Simulation summary

[a mean-field microkinetic model on r²SCAN+rVV10//rev-vdW-DF2 (worse than guessing on published processes)] thermal ALD of Cu on Cu(111) from [Cu(Me-amd)]2, then H2O, doses: 10 Pa for 2 s then 100 Pa for 10 s, with 5 s purges, Me-amd: N,N'-dimethylacetamidinate (remark: this model missed its lab check; the precursor already loosens a ligand as it lands; the model has no sink for the precursor's carbon, so any that stays limits growth; unlimited, CVD-like growth from an endless supply of gas, with solid C favoured): net growth per cycle (GPC) of Cu at 400 °C = 240000 atoms/nm²